Calculated properties

Zr3RhZn3Ge2 (P-62m); r²SCAN; DOS within ~0.2 eV of E_F 0.290 states/eV per atom
Ti₂Rh₄SiGe (Cmmm, #65), -0.75% (001) biaxial strain; GGA-PBEsol; DOS within ~0.2 eV of E_F 0.491 states/eV per atom; energy relative to the unstrained structure 2.424 meV per atom; half-trace of the in-plane stress tensor (compression negative) -3.797 GPa
BaCuGe₃ (I4mm, #107); MVS; DOS within ~0.2 eV of E_F 0.172 states/eV per atom
RuPt₃Ni₂ (P3m1, #156); LAK; DOS within ~0.2 eV of E_F 0.948 states/eV per atom; spin polarisation near the Fermi level -30.26 %; largest atomic spin magnetic moment 1.390 Bohr magnetons
HfNi₆Sb (P4/mmm, #123); HSE06; DOS within ~0.2 eV of E_F 0.295 states/eV per atom
HfYB₄ (Pmmm, #47); r²SCAN+SOC; DOS within ~0.2 eV of E_F 0.189 states/eV per atom
SrZn₂Al₂ (P4/mmm, #123); GGA-PBEsol; DOS within ~0.2 eV of E_F 0.316 states/eV per atom; Hill-averaged shear modulus G_H 46.27 GPa; E_Hill 111.4 GPa; single-crystal elastic constant C11 123.9 GPa; single-crystal elastic constant C12 13.61 GPa; single-crystal elastic constant C13 45.37 GPa
Sr₂Si₃Ge (Pmm2, #25); AM05; DOS within ~0.2 eV of E_F 0.376 states/eV per atom
Lu3Zr (Pm-3m); GGA-PBEsol; DOS within ~0.2 eV of E_F 1.292 states/eV per atom; Hill-averaged shear modulus G_H 33.55 GPa; E_Hill 84.50 GPa; single-crystal elastic constant C11 88.70 GPa; single-crystal elastic constant C12 43.43 GPa; single-crystal elastic constant C44 43.67 GPa
Re₂MoS₄Se₂ (P6̄m2, #187); HSE06+D3(BJ); DOS within ~0.2 eV of E_F 0.329 states/eV per atom; spin polarisation near the Fermi level 81.71 %; largest atomic spin magnetic moment 0.754 Bohr magnetons
Sr₂AgSi (Amm2, #38); LAK; DOS within ~0.2 eV of E_F 0.573 states/eV per atom; avg. Fermi velocity v_F 3.399 10⁵ m/s
VCo₃Al₂ (P4/mmm, #123), uniaxially strained by -1.2% along [001]; HSE06; DOS within ~0.2 eV of E_F 0.288 states/eV per atom; spin polarisation near the Fermi level 32.26 %; largest atomic spin magnetic moment 1.526 Bohr magnetons
YAlB (Cmcm, #63), with the lattice vectors of YAlC; HSE06; DOS within ~0.2 eV of E_F 0.464 states/eV per atom
RhNi (P4/mmm, #123); GGA-PBEsol; DOS within ~0.2 eV of E_F 1.652 states/eV per atom; avg. Fermi velocity v_F 3.147 10⁵ m/s; Hill-averaged shear modulus G_H 122.2 GPa; E_Hill 317.3 GPa; single-crystal elastic constant C11 430.5 GPa; single-crystal elastic constant C12 151.6 GPa
Y2ZnIn (P4/mmm), +2.4% uniaxial strain along [001]; r²SCAN; DOS within ~0.2 eV of E_F 0.654 states/eV per atom; avg. Fermi velocity v_F 3.731 10⁵ m/s; energy relative to the unstrained structure 2.196 meV per atom; axial stress under uniaxial loading (tensile positive) 1.196 GPa
Sc2ZrZn6 (P6/mmm); MS-PBEl; DOS within ~0.2 eV of E_F 0.717 states/eV per atom
SnGeSi (C2/m, #12); BEEF-vdW; DOS within ~0.2 eV of E_F 0.028 states/eV per atom
BaCuAlSi₂ (I4̄m2, #119), uniaxially strained by +0.8% along [001]; r²SCAN+SOC; DOS within ~0.2 eV of E_F 0.210 states/eV per atom; energy relative to the unstrained structure 0.447 meV per atom; axial stress under uniaxial loading (tensile positive) 0.771 GPa
ZrV₅O₃ (P31m, #157); r²SCAN; DOS within ~0.2 eV of E_F 0.766 states/eV per atom
Au₃InSb₂ (I4/mmm, #139), +5.4% shear deformation between [100] and [001]; r²SCAN+D4; DOS within ~0.2 eV of E_F 0.395 states/eV per atom
Mg₄LaY (F4̄3m, #216); r²SCAN; DOS within ~0.2 eV of E_F 0.924 states/eV per atom
WTaTiC₃ (P6̄, #174); HISS; DOS within ~0.2 eV of E_F 0.733 states/eV per atom; Hill-averaged shear modulus G_H 140.8 GPa; E_Hill 368.4 GPa; single-crystal elastic constant C11 528.4 GPa; single-crystal elastic constant C12 237.8 GPa; single-crystal elastic constant C13 130.3 GPa
LaAgPdAu (Pmmm); GGA-PBEsol; DOS within ~0.2 eV of E_F 0.463 states/eV per atom; avg. Fermi velocity v_F 5.961 10⁵ m/s; Hill-averaged shear modulus G_H 13.69 GPa; E_Hill 39.24 GPa; Drude plasma energy ħω_p averaged over directions 5.134 eV; orientation-averaged ρλ product 13.48 10⁻¹⁶ Ω m²
TiRuPdGa (I-4m2); GGA-PBEsol; DOS within ~0.2 eV of E_F 0.310 states/eV per atom; avg. Fermi velocity v_F 5.667 10⁵ m/s; Hill-averaged shear modulus G_H 84.37 GPa; E_Hill 222.9 GPa; single-crystal elastic constant C11 285.7 GPa; single-crystal elastic constant C12 166.5 GPa